Simulation summary

- NbWSSe3 (Pmm2, no. 25), Ta(Nb) center (next to 4 S and 2 Se), 1 in 4: LDA (remark: doubtful: the cells may differ in a second way, such as a distortion that only some of them made, so their differences needn't come from the stated change) density of states within about 0.4 eV of the Fermi energy 0.413 states/eV per atom
- CoNiSi4 (R-3m, no. 166), neutral Ni(Si) center (10-fold site), 24-atom cell: WC density of states within about 0.4 eV of the Fermi energy 0.349 states/eV per atom
- Ta2CN (P4/mmm, no. 123): LDA density of states within about 0.4 eV of the Fermi energy 0.370 states/eV per atom
- BiVC2 (P3m1, no. 156), Zr(V) center (5-fold site), 25% Zr: LDA density of states within about 0.4 eV of the Fermi energy 0.395 states/eV per atom, total spin moment ms of the cell 0.000 μ_B, maximum spin magnetic moment on a single atom 0.000 μ_B
- NbWS4, Ta(Nb) center in a sheet, 1 in 6: GGA-PBE density of states within about 0.4 eV of the Fermi energy 0.425 states/eV per atom
- GeGa2Sb2Te7 (P3m1, no. 156), neutral Te(Sb) center (site 2 of 2), 36-atom cell: LDA density of states within about 0.4 eV of the Fermi energy 0.368 states/eV per atom
- Th8CdCu3 (P422, no. 89): r2SCAN+SOC density of states within about 0.4 eV of the Fermi energy 1.097 states/eV per atom
- ZnGePAs (R3m), Ga substituting for Zn, 1 in 7: LDA density of states within about 0.4 eV of the Fermi energy 0.226 states/eV per atom
- rocksalt TiC (Fm-3m, no. 225), Hf(Ti) center, 1 in 16: GGA-PBEsol density of states within about 0.4 eV of the Fermi energy 0.155 states/eV per atom
- ordered Rb0.5K0.5Ba3 (P-6m2, no. 187), neutral V(Ba) center (site 2 of 2), 24-atom cell: r²SCAN density of states within about 0.4 eV of the Fermi energy 1.581 states/eV per atom
- HfTiB4 (P6/mmm), neutral B vacancy, 24-atom cell: SCAN density of states within about 0.4 eV of the Fermi energy 0.240 states/eV per atom
- TiPd2Zn (P4/mmm, no. 123), Mn(Ti) center, 12.5% Mn: GGA-PBEsol density of states within about 0.4 eV of the Fermi energy 0.764 states/eV per atom, near-EF spin polarization -3.07 %, total spin moment ms of the cell 4.179 μ_B, maximum spin magnetic moment on a single atom 3.833 μ_B
- ordered SnS1.25Te0.5Se0.25 (Cm, no. 8): GGA-PBEsol density of states within about 0.4 eV of the Fermi energy 0.187 states/eV per atom
- NbMoAl10 (R-3, no. 148), Sn(Al) center (next to 9 Al and 3 Mo), 1 in 40: GGA-PBEsol density of states within about 0.4 eV of the Fermi energy 0.234 states/eV per atom
- YIn3N4 (Pm-3m, no. 221), C(N) center (next to 6 In), 25% C: WC density of states within about 0.4 eV of the Fermi energy 0.376 states/eV per atom
- Nb4C2PS (P-6m2, no. 187), under +2.4% of biaxial strain in the (0001) plane: GGA-PBE density of states within about 0.4 eV of the Fermi energy 0.396 states/eV per atom
- Pd6ZnPb (P4/mmm, no. 123), neutral V(Pd) center (site 2 of 2), 32-atom cell: GGA-PBEsol density of states within about 0.4 eV of the Fermi energy 0.789 states/eV per atom
- Cu2Sb-type MnAlGe (P4/nmm), Co substituting for Mn, 25% Co: LDA density of states within about 0.4 eV of the Fermi energy 0.581 states/eV per atom, near-EF spin polarization -30.86 %, total spin moment ms of the cell 4.031 μ_B, maximum spin magnetic moment on a single atom 1.440 μ_B
- BaSrTiMnO6 (Pmmm, no. 47): GGA-PBE (remark: doubtful) density of states within about 0.4 eV of the Fermi energy 0.068 states/eV per atom, near-EF spin polarization 73.36 %
- Ta3AlC2 (P63/mmc), Zn substituting for Al, 12.5% Zn: GGA-PBE density of states within about 0.4 eV of the Fermi energy 0.220 states/eV per atom
- CaIn2 (P63/mmc), Ga substituting for In, under -2.4% of biaxial strain in the (0001) plane, 25% Ga: GGA-PBEsol density of states within about 0.4 eV of the Fermi energy 0.178 states/eV per atom
- Hf3NbC4 (R-3m, no. 166): LDA density of states within about 0.4 eV of the Fermi energy 0.234 states/eV per atom
- MgLaGa (P31m, no. 157), neutral V(La) center, 27-atom cell: rev-vdW-DF2 density of states within about 0.4 eV of the Fermi energy 0.543 states/eV per atom
- ordered Hf0.2Zr0.4Ti0.4N (C2/m, no. 12), Ta(Zr) center, 25% Ta: r²SCAN density of states within about 0.4 eV of the Fermi energy 0.368 states/eV per atom
- Ti4Nb3Al9 (P4/mmm, no. 123): GGA-PBEsol density of states within about 0.4 eV of the Fermi energy 0.636 states/eV per atom
- Ag2AuSn (P3m1, no. 156): GGA-PBE (remark: doubtful) density of states within about 0.4 eV of the Fermi energy 0.311 states/eV per atom
- Ti2HfCN2 (Immm, no. 71), under -0.8% of biaxial strain in the (100) plane (on the ordered crystal's own axes): GGA-PBEsol density of states within about 0.4 eV of the Fermi energy 0.318 states/eV per atom
- TaC (Immm, no. 71): PW91 density of states within about 0.4 eV of the Fermi energy 0.313 states/eV per atom
- VB2 (Cmmm, no. 65): LAK density of states within about 0.4 eV of the Fermi energy 0.354 states/eV per atom
- ScAl2As3 (P-6m2, no. 187): GGA-PBEsol density of states within about 0.4 eV of the Fermi energy 0.275 states/eV per atom
- Ag (Fm-3m), neutral Ag vacancy, 27-atom cell: GGA-PBE (remark: doubtful) density of states within about 0.4 eV of the Fermi energy 0.271 states/eV per atom
- NaTh (Cmmm, no. 65): LDA density of states within about 0.4 eV of the Fermi energy 1.145 states/eV per atom